Computed values

Q: What does TPSSh give for rhombohedral Pb3SnTe4 in R-3m, rhombohedral?
A: The calculated smallest valence-to-conduction band gap at the same k-point is 0.968 eV.

Task: estimate the r2SCAN result for orthorhombic ZnTaPt2 in Pmm2, orthorhombic.
Answer: volume per atom 15.5 Å3/atom

Q: What does r2SCAN give for monoclinic CsCaInBr2Cl4 in C2, monoclinic?
A: The electron effective mass m* is 0.85 m_0.

Task: estimate the LDA result for Na2BiIO6 in Fm-3m.
Answer: ΔEf -1.11 eV per atom

Q: What does PBEsol give for triclinic MnGa2SO3 in P1, triclinic (remark: not the ground state)?
A: The incompressibility is 76 GPa.

Q: What does r2SCAN+D3(BJ) give for rhombohedral BiAlSb2S6 in R3m, rhombohedral?
A: The crystal density is 4.829 g/cm³, the ⟨dNN⟩ is 2.623 Å, the a is 3.800 Å, the lattice parameter c is 55.41 Å and the mean bond length between the Al site and its 6 nearest neighbours is 2.542 Å.

Q: What does MACE-MPA-0 (machine-learned potential) give for monoclinic ordered Cs0.5Rb0.5NaCdO2 in Cm, monoclinic?
A: The incompressibility is 38 GPa.

Q: What does PBEsol give for hexagonal Ti2GaN in P6_3/mmc, hexagonal?
A: The calculated energy gap is 0.00 eV.

Task: estimate the LDA result for cubic HgAl2 in Fm-3m, cubic.
Answer: lowest optical phonon frequency at Γ (imaginary shown as negative) 206.4 cm-1

Task: estimate the r2SCAN+D4 result for tetragonal SrIn2Se4 in I422, tetragonal.
Answer: direction-averaged optical dielectric constant 6.119, zero-frequency electronic refractive index (directional average) 2.474 and birefringence (ne − no) 0.355

Q: What does SevenNet-l3i5 (machine-learned potential) give for B19 TiPd in Pmma, orthorhombic (+1.12% shear, axes [001] and [100])?
A: The lowest optical phonon frequency at Γ (imaginary shown as negative) is 67.65 cm-1.

Q: What does WC give for MgAg2Zn in P4/mmm (remark: doubtful: it includes the strain energy of another functional's geometry)?
A: The ΔEf is -0.16 eV per atom.

Task: estimate the r2SCAN result for fluorite-type PtSn2 in Fm-3m, cubic (under biaxial strain of +2% in the (111) plane).
Answer: electronic density of states near the Fermi level (within about 0.2 eV) 0.333 states/eV per atom, mean magnitude of the group velocity on the Fermi surface 8.990 10⁵ m/s, strain energy per atom 7.685 meV atom⁻¹ and average in-plane stress (σxx + σyy)/2 (tensile > 0) 2.717 GPa

Q: What does vdW-DF2 give for tetragonal AgCuAl4 in P4/mmm, tetragonal?
A: The calculated energy gap is 0.00 eV.

Q: What does HSE06 give for hexagonal WH in P6_3/mmc, hexagonal (under biaxial strain of -1.5% in the (0001) plane) (remark: without LO-TO splitting)?
A: The highest optical phonon frequency at Γ is 1090 cm-1.

Q: What does PET-OMat-S (machine-learned potential) give for cubic YAuAgMg in F-43m, cubic?
A: The incompressibility is 71 GPa.

Q: What does PBEsol give for rhombohedral Ti2Si5C7 in R3m, rhombohedral?
A: The lowest optical phonon frequency at Γ (imaginary shown as negative) is 48.85 cm-1.

Q: What does r2SCAN+rVV10 give for monoclinic ordered Zr0.5Ti0.5Te2 in P2/m, monoclinic (uniaxial [001] strain of -3%) (remark: doubtful)?
A: The electronic density of states near the Fermi level (within about 0.2 eV) is 0.307 states/eV per atom.

Task: estimate the PBEsol result for orthorhombic Ir5Tl in Cmmm, orthorhombic.
Answer: Debye temperature (elastic) 317.2 K

Task: estimate the SevenNet-l3i5 (machine-learned potential) result for tetragonal HfTaGa in P4/nmm, tetragonal.
Answer: lowest optical phonon frequency at Γ (imaginary shown as negative) 71.21 cm-1

Q: What does PBEsol give for monoclinic Cu3AlGa2O6 in C2/m, monoclinic?
A: The crystal density is 5.933 g/cm³, the ⟨dNN⟩ is 1.874 Å, the a is 5.077 Å, the lattice parameter b is 8.794 Å, the lattice parameter c is 5.927 Å and the β (conventional cell) is 106.6 °.

Q: What does SevenNet-0 (machine-learned potential) give for orthorhombic Ca2MgCo2 in Immm, orthorhombic (at the lattice parameters of Ca2MgRh2) (remark: doubtful: it relaxed to a cell whose proportions differ from the given one's by over 8%)?
A: The lowest optical phonon frequency at Γ (imaginary shown as negative) is 108.6 cm-1.

Q: What does r2SCAN+D3(BJ)-ATM give for Hf3TaN3 in R3m (on the lattice of Hf3ZrN3)?
A: The calculated energy gap is 0.00 eV.

Q: What does r2SCANh give for monoclinic GaScGe2O7 in C2, monoclinic?
A: The calculated energy gap is 5.14 eV.

Q: What does PBEsol give for tetragonal LaNb2Al4 in I4/mmm, tetragonal?
A: The ΔEf is -0.36 eV per atom.

Task: estimate the PBEsol result for rhombohedral TiNiSi4 in R-3m, rhombohedral.
Answer: elastic stiffness constant C33 299.3 GPa, elastic stiffness constant C44 107.9 GPa, νH 0.260, polycrystalline longitudinal sound velocity 7.712 km s⁻¹, transverse sound velocity vt of the polycrystalline aggregate 4.390 km s⁻¹ and Debye temperature (elastic) 596.5 K

Task: estimate the PBEsol+DMFT result for α-MoCl3.
Answer: calculated energy gap 0.83 eV

Task: estimate the HSE06 result for cubic PdAuIn2 in Fm-3m, cubic.
Answer: calculated energy gap 0.00 eV

Task: estimate the LDA result for AlGaS2 in Cm.
Answer: calculated energy gap 1.58 eV

Task: estimate the HSE06 result for tetragonal Cs2AuI in P4/mmm, tetragonal.
Answer: calculated energy gap 2.61 eV

Q: What does PBEsol give for cubic MnFe3 in Pm-3n, cubic (remark: doubtful)?
A: The Debye temperature (elastic) is 553.9 K.

Q: What does r2SCAN+rVV10 give for tetragonal Ba3Sc2O7 in I4/mmm, tetragonal?
A: The ΔEf is -3.09 eV per atom.